First-principles data

ordered Hf₀.₂₅Zr₀.₂₅Ti₀.₅N (space group P4/mmm, No. 123)
functional: DFT (PBE)
remark: doubtful: it includes the strain energy of another functional's geometry
enthalpy of formation: -1.7 eV/atom

Al₃Ta (space group P4/mmm, No. 123)
functional: PET-MAD-S 1.6 (machine-learned potential)
enthalpy of formation: -0.1 eV/atom
observed: Al3Ta (I4/mmm): formation enthalpy = -26.1 kcal/mol (298 K)